Simulation summary

Q: What does TASK give for an O vacancy with added H near the interface of SiO2 on the polar faces of 4H-SiC (2.6 Å into the amorphous SiO2 from interface 1, the Si face, (0001), of 4H-SiC against SiO2) (remark: one site in one model; shallow levels aren't counted; the passivant doesn't stay bonded at the defect)?
A: The stable charge state in the p-type limit (EF at the top of the 4H-SiC valence band) is 1 e and the defect charge state with the Fermi level at the conduction band edge of 4H-SiC is -1 e.